Simulation summary

transition-state theory on r2SCAN+rVV10 gives a single Cu adatom on Cu(100) with Pt in a quarter of its top layer (remark: not checked against measurements; the added element's arrangement is assumed) a site-to-site jump frequency per path along the easiest direction at 25 °C of 210 s⁻¹, a site-to-site jump frequency per path along the easiest direction at 100 °C of 24000 s⁻¹, a site-to-site jump frequency per path along the easiest direction at 250 °C of 5.2e+06 s⁻¹ and a site-to-site jump frequency per path along the easiest direction at 400 °C of 1e+08 s⁻¹. rev-vdW-DF2//r2SCAN+rVV10 predicts that hexafluorobutadiene adsorbed on hydroxylated monoclinic HfO2(-111), with 2.3 terminal OH, 2.3 bridging OH and 2.3 H2O per nm² (coverage 0.76 per nm², intact) (remark: not checked against measurements; at best metastable, as a reacted form is lower in r2SCAN+rVV10) has an adsorption energy E_ads (negative = exothermic) of -0.49 eV. optB88-vdW//rev-vdW-DF2 gives the reaction cyclo[CCCHCHCHCH]* → cyclo[CCCCHCHCH]* + H* on Si-terminated tetragonal WSi2(112) (remark: not checked against measurements) a ΔE_rxn (species adsorbed separately) of -0.27 eV. B3LYP-D4/C-PCM with no outer waters gives [Ni(C₆H₅O₇)(H₂O)₃]- in aqueous media (octahedral, triplet, ligand bound by 1 alcohol OH and 2 carboxyl O, protonated at coordinated alcohol O; ligand, in any protonation state: citrate) a Ni–O_carboxyl bond distance of 2.037 Å, a bond length from Ni to the ligand's alcohol OH of 2.051 Å, a shortest nickel–water bond length of 2.104 Å and a maximum Ni–O(water) bond length of 2.114 Å. PBEsol gives interstitial N at the coincidence interface of NiAl(110) with bcc Ta(110) (solute coverage 1 atom per 0.70 nm², 2:3 coincidence cell, 0° rotation, Ta strained 0.1% and 0.1%) (remark: the same calculation in r2SCAN missed its lab check; an idealized interface, with no sites tried inside the Ta; the conductor would break within itself first) a ΔW_sep per solute atom (Rice-Wang), solute on the Ta fracture surface, negative for embrittlement of -0.44 eV. HSE06 predicts that a Zr_Ga center in cubic gallium(III) arsenide (in the q = +1 charge state) (remark: from a small supercell, whose images affect the defect strongly) has a zirconium–arsenic distance for the 4 closest arsenic neighbors of 2.59 Å and a longitudinal force constant ΦL(Zr–As) for the 4 As atoms nearest to Zr of 8.4 eV/Å². LDA + Kubo-Greenwood on PBEsol geometries gives amorphous solid W₈₀O₂₀ (melt-and-quench structure, atoms held fixed) (remark: the same calculation in r2SCAN missed its lab check on glasses; a learned potential made the glass) a ρ_res of 161 uOhm cm. RPBE//rev-vdW-DF2 predicts that AlH₂(N(CH₃)₃)* on Co(0001) (remark: the same calculation in rev-vdW-DF2 missed its lab check) has a formation energy relative to Al(s), CH₄(g), NH₃(g) and H₂(g) of 1.94 eV. r2SCAN gives an In atom (bonded to 5 O; 2.53 Å from the defect) at interstitial H (charge +1; as a hydroxyl; nearest metals In at 2.5 Å, In at 2.5 Å, Zn at 2.6 Å, In at 2.7 Å and In at 2.7 Å) in reduced-density amorphous InGaZnO₄ (ρ = 4.75 g cm⁻³) (remark: such values missed their lab check, which had only other elements; a learned potential made the glass) a nuclear quadrupole interaction constant C_Q(¹¹⁵In) of -175 MHz and an asymmetry parameter η of the electric field gradient tensor of 0.16. HSE06 ΔSCF on r2SCAN+rVV10 geometries gives a surface N atom (bonded to 3 Al, and to Si of the adsorbate; 0.1 Å above the adsorbate-free surface's top heavy atom) beside reacted SiF4 (split into F3Si (on Al and N) and F (on Al)) on bare AlN(10-10) (coverage 1.08 per nm²) (remark: its lab check passed, but had no case like this; other products may be lower) a N 1s binding energy (referenced to the vacuum level of the adsorbate-free surface, calibrated to one measured line) of 402.63 eV and a N 1s relative binding energy (substrate line set to zero) of 1.51 eV. r2SCAN-D4//ωB97X-D3(BJ) gives the electron-induced dipolar dissociation of gaseous ScCl₃(CO) into Cl⁻ and ScCl₂(CO)⁺ (remark: not checked against measurements) a 0 K thermochemical threshold energy of 8.31 eV. rev-vdW-DF2 gives isolated Li atom on substrate-free 1H-NbS₂ single layer with a through-thickness S divacancy, one S atom missing from each face at the same lateral site (activated state for permeation through the membrane) an E_def(sheet) of 2.16 eV. transition-state theory on r2SCAN-D4//PBE0-D3(BJ) predicts that the gas-phase reaction TaCl4(NEtMe) → TaCl4(NHMe) + C2H4 (remark: not checked against measurements) has a base-10 logarithm of the high-pressure limiting rate constant (in s⁻¹) at 200 °C of -14.8, a base-10 logarithm of the high-pressure limiting rate constant (in s⁻¹) at 300 °C of -9.8 and a base-10 logarithm of the high-pressure limiting rate constant (in s⁻¹) at 400 °C of -6.2. optB88-vdW//rev-vdW-DF2 predicts that MoOCl₄* → MoOCl₃* + Cl* on Mo(321) (remark: this method puts whole depositions too far uphill) has a ΔE_rxn (species adsorbed separately) of -1.64 eV. r2SCAN predicts that wz-AlN with a cation-site Lu concentration of 8.33% ((0001) film, -1% biaxial strain, Al₄₄Lu₄N₄₈ SQS cell, homogeneous polarization switching via the h-BN-like structure) (remark: the same calculation in r2SCAN+rVV10 missed its lab check; real films switch at far lower fields) has an intrinsic coercive field from the maximum slope of the switching path, forward of 39.3 MV/cm and an intrinsic Ec from the steepest slope of the path (backward) of 39.3 MV/cm. transition-state theory on ωB97M-V//PBE0-D3(BJ) predicts that the gas-phase reaction VO(OtBu)3 → VO(OH)(OtBu)2 + Me2C=CH2 (remark: not checked against measurements) has a base-10 logarithm of the high-pressure limiting rate constant (in s⁻¹) at 200 °C of -10.0, a base-10 logarithm of the high-pressure limiting rate constant (in s⁻¹) at 300 °C of -5.7 and a base-10 logarithm of the high-pressure limiting rate constant (in s⁻¹) at 400 °C of -2.7. PBEsol predicts that Hf₀.₇₅Zr₀.₂₅O₂ (polar orthorhombic Pca2₁) doped with Sr on 3.12% of the cation sublattice and charge-balanced by vacancies on 1.56% of O sites (fully relaxed, one Hf₂₃Zr₈SrO₆₃ special quasirandom structure (SQS), single-domain, x_1 along the long axis and x_3 along P, with P referenced to fluorite) (remark: not checked against measurements) has an e33 of -1.37 C/m2, an e31 of -1.39 C/m2, an e32 of -1.56 C/m2, an e15 of -0.23 C/m2 and an e24 of 0.62 C/m2. r2SCAN+rVV10 gives the short-circuited CoSi₂(001)/wz-AlN(0001)/CoSi₂(001) heterostructure with each electrode terminated by its Si plane (8 cation planes thick, fluorite-type CoSi2 strained to fit the film, abrupt single-domain model, planes counted from the interface that the polarization points away from) (remark: not checked against measurements; an electrode reconstructed) a cation–anion polar displacement along the film normal in cation plane 1 of 0.59 Å, a cation–anion polar displacement along the film normal in cation plane 2 of 0.61 Å, a cation–anion polar displacement along the film normal in cation plane 3 of 0.60 Å, a cation–anion polar displacement along the film normal in cation plane 4 of 0.61 Å, a cation–anion polar displacement along the film normal in cation plane 5 of 0.61 Å and a cation–anion polar displacement along the film normal in cation plane 6 of 0.60 Å. ωB97M-V/SMD//B3LYP-D4 with 12 explicit outer waters predicts that the loss of H⁺ and H₂O from the neutral complex [Cu(C₂O₄)(H₂O)₄] to form [Cu(C₂O₄)(OH)(H₂O)₂]⁻ in water (ligand, in any protonation state: oxalate) (remark: this method missed its lab check; the method's mean absolute error on like measurements is 1.6 log units) has a pK_a at 25 °C of 8.0 and a standard Gibbs energy of reaction (ΔrG°) at 25 °C of 45.8 kJ mol⁻¹. r2SCAN+rVV10//rev-vdW-DF2 predicts that the reaction Ni(iPr-dad)2* → Ni(iPr-dad)* + iPr-dad* on Ni-terminated δ-Ni2Si(100) (axes b < a < c) (iPr-dad: 1,4-diisopropyl-1,4-diazabutadiene) (remark: the same calculation in rev-vdW-DF2 missed its lab check) has an energy of the activated complex relative to the reactant in the gas phase of -1.75 eV. HSE06 on r2SCAN geometries gives an O atom (bonded to 3 In and 1 Ga; to 2 In and 1 Ga without the defect; 2.43 Å from the defect) at interstitial H (charge -1; as H on metal; nearest metals In at 1.9 Å, Ga at 2.0 Å, Ga at 2.1 Å, Ga at 2.8 Å and Zn at 3.4 Å) in amorphous In-Ga-Zn oxide (In:Ga:Zn = 4:2:3) (remark: such values missed their lab check; a learned potential made the glass; usually not the lowest form at this charge) a C_Q(¹⁷O) of -4.78 MHz. ωB97M-V//ωB97X-D3(BJ) gives the gas-phase dissociative ionization e⁻ + AlMe(acac) → AlMe + acac⁺ (rearranged) + 2 e⁻ (acac: acetylacetonato) (remark: not checked against measurements) a 0 K thermochemical threshold energy of 12.14 eV. r2SCAN+rVV10 gives a free-standing Hf₀.₅Zr₀.₅O₂ slab (parent phase: tetragonal P42/nmc, orientation: (110), cation layers: 4) (orientation given for a 3.6 × 3.6 × 5.2 Å bulk cell, Hf planes alternating with Zr planes, adsorbate-free, no symmetry breaking allowed) (remark: not checked against measurements; keeps its phase only while its symmetry is held) a γ_surf (mean of both faces) of 2.40 J/m2, an excess energy over the monoclinic bulk crystal (space group P21/c) of 1079.2 meV per cation, an energy relative to the most stable structure found for this film of 317 meV per cation and an absolute value of the vacuum-level discontinuity across the film of 0.00 eV. r2SCAN+rVV10 predicts that the band of the antisymmetric Si-Cl stretch of Cl bonded to Si (one mode per cell) at the reacting site after the step SiH2Cl2(g) → SiHCl2* + H* (at the two atoms of one dimer (bare Si and bare Si)) on clean Si0.5Ge0.5(001)-2×1 (in-plane cell area of 2.5 nm²) (remark: the product may have lower forms) has a band position (harmonic approximation) of 561 cm^-1.